Calculated properties

compound  system  method  remark  E_TS relative to the gas-phase reactant [eV]
elementary step N2H4* → NH2NH* + H* on O-covered Ru(0001) with 11.8 preadsorbed O atoms per nm²  surface cell area 1.02 nm²  r2SCAN+rVV10//rev-vdW-DF2  the same calculation in rev-vdW-DF2 missed its lab check on clean surfaces' barriers; any barrier to entering the layer is left out  -0.04
elementary step HCOOH* → CHOH* + O* on F-covered Mo(110) with 7.1 preadsorbed F atoms per nm²  surface cell area 1.12 nm²  r2SCAN+rVV10//rev-vdW-DF2  the same calculation in rev-vdW-DF2 missed its lab check on clean surfaces' barriers; the barrier may be too high, as the path starts above the reactants' lowest state; the layer rearranges into a higher form than its reference, and a lower one may exist; any barrier to entering the layer is left out  -1.25